Simulation summary

Task: estimate the HSE06 on r2SCAN geometries result for an O atom (bonded to 2 In, 1 Ga and 1 Zn; to 3 In and 1 Ga without the defect; 2.39 Å from the defect) at interstitial H (charge -1; as H on metal; nearest metals In at 1.9 Å, In at 2.2 Å, In at 2.7 Å, In at 2.8 Å and Ga at 2.9 Å) in amorphous In-Ga-Zn oxide (In:Ga:Zn = 3:2:1) (remark: such values missed their lab check; a learned potential made the glass; usually not the lowest form at this charge).
Answer: ¹⁷O quadrupole coupling constant (C_Q) 3.56 MHz

Task: estimate the r2SCAN meta-GGA result for an O atom (bonded to 2 In and 2 Zn; 3.29 Å from the defect) at an O vacancy (charge +2; the missing O was bonded to 2 In and 2 Zn; nearest metals In at 2.4 Å, In at 2.4 Å, Zn at 2.6 Å, Zn at 3.4 Å and Zn at 3.5 Å) in amorphous InGaZnO_x (In/Ga/Zn molar ratio 2/1/3) (remark: such values missed their lab check; a learned potential made the glass).
Answer: ¹⁷O quadrupole coupling constant (C_Q) 3.85 MHz and η$_Q$ 0.75

Task: estimate the r2SCAN with semicore states result for an O atom (bonded to 1 Ga and 2 Zn at 1.81 to 1.90 Å) (the lower in coupling of 2 such) in amorphous Ga-Zn-O with Ga:Zn = 1:2 (quenched, defect-free, sample ID 7) (remark: such values missed their lab check; a learned potential made the glass).
Answer: ¹⁷O quadrupole coupling constant (C_Q) 4.89 MHz

Task: estimate the LAK on r2SCAN geometries result for an O atom (bonded to 3 In and 1 Zn; 3.06 Å from the defect) at an O vacancy (charge +2; the missing O was bonded to 2 In and 1 Ga; nearest metals In at 1.4 Å, In at 2.5 Å, Zn at 2.9 Å, Ga at 3.0 Å and Zn at 3.3 Å) in amorphous InGaZnO_x (In/Ga/Zn molar ratio 5/1/3) (remark: such values missed their lab check; a learned potential made the glass; includes a lasting rearrangement of the glass).
Answer: ¹⁷O quadrupole coupling constant (C_Q) 1.55 MHz

Task: estimate the HSE06 on r2SCAN geometries result for an O atom (bonded to 3 Ga and 1 Zn; to 3 Ga without the defect; 3.94 Å from the defect) at an O vacancy (charge +2; the missing O was bonded to 2 Ga and 1 Zn; nearest metals Ga at 2.1 Å, Ga at 2.5 Å, Zn at 2.6 Å, Ga at 2.9 Å and Ga at 3.3 Å) in amorphous Ga-Zn oxide (Ga:Zn = 5:1) (remark: such values missed their lab check; a learned potential made the glass; includes a lasting rearrangement of the glass).
Answer: ¹⁷O quadrupole coupling constant (C_Q) 4.41 MHz

Q: What does HSE06 on r2SCAN geometries give for an O atom (bonded to 1 In, 2 Ga and 1 Zn; to 2 Ga and 1 Zn without the defect; 2.40 Å from the defect) at interstitial H (charge -1; as H on metal; nearest metals Ga at 1.7 Å, Zn at 1.8 Å, Zn at 2.3 Å, Ga at 2.4 Å and Ga at 3.5 Å) in amorphous InGaZnO_x (In/Ga/Zn molar ratio 1/1/2) (remark: such values missed their lab check; a learned potential made the glass; usually not the lowest form at this charge)?
A: The ¹⁷O quadrupole coupling constant (C_Q) is 2.03 MHz.

Q: What does LAK on r2SCAN geometries give for an O atom (bonded to 3 In and 1 Ga; 3.84 Å from the defect) at interstitial H (charge -1; as H on metal; nearest metals Ga at 1.7 Å, In at 2.3 Å, Ga at 2.9 Å, Ga at 3.2 Å and In at 3.3 Å) in amorphous In-Ga oxide (In:Ga = 3:1) (remark: such values missed their lab check; a learned potential made the glass; usually not the lowest form at this charge)?
A: The ¹⁷O quadrupole coupling constant (C_Q) is -1.54 MHz.

Task: estimate the r2SCAN with semicore states result for an O atom (bonded to 4 Zn at 1.91 to 2.24 Å) in amorphous In-Zn oxide (In:Zn = 1:5) (defect-free, quenched sample 4) (remark: such values missed their lab check; a learned potential made the glass).
Answer: ¹⁷O quadrupole coupling constant (C_Q) 3.74 MHz

Q: What does LAK on r2SCAN geometries give for an O atom (bonded to 2 In and 1 Zn; 3.93 Å from the defect) at interstitial H (charge +1; as a hydroxyl; nearest metals In at 2.6 Å, In at 2.7 Å, Ga at 2.7 Å, In at 2.8 Å and In at 3.0 Å) in amorphous InGaZnO_x (In/Ga/Zn molar ratio 2/1/2) (remark: such values missed their lab check; a learned potential made the glass)?
A: The ¹⁷O quadrupole coupling constant (C_Q) is 4.69 MHz.

Q: What does r2SCAN with semicore states give for an O atom (bonded to 3 Ga at 1.85 to 1.94 Å) in amorphous InGaZnO_x (In/Ga/Zn molar ratio 2/3/1) (quenched, defect-free, sample ID 5) (remark: such values missed their lab check; a learned potential made the glass)?
A: The ¹⁷O quadrupole coupling constant (C_Q) is 6.57 MHz.

Task: estimate the LAK on r2SCAN geometries result for an O atom (bonded to 4 Zn; to 5 Zn without the defect; 2.20 Å from the defect) at an O vacancy holding two H (charge +2; as one H on metal and a hydroxyl; the missing O was bonded to 1 Ga and 3 Zn; nearest metals Ga at 1.7 Å, Zn at 2.1 Å, Zn at 2.1 Å, Zn at 2.3 Å and Zn at 3.4 Å) in amorphous Ga-Zn oxide (Ga:Zn = 1:5) (remark: such values missed their lab check; a learned potential made the glass).
Answer: ¹⁷O quadrupole coupling constant (C_Q) -2.58 MHz

Task: estimate the HSE06 on r2SCAN geometries result for an O atom (bonded to 3 Ga; 3.07 Å from the defect) at an O vacancy (charge +2; the missing O was bonded to 3 Ga; nearest metals Ga at 2.2 Å, Ga at 2.2 Å, Ga at 2.8 Å, Ga at 2.9 Å and Ga at 3.5 Å) in amorphous In-Ga oxide (In:Ga = 1:1) (remark: such values missed their lab check; a learned potential made the glass).
Answer: ¹⁷O quadrupole coupling constant (C_Q) 6.48 MHz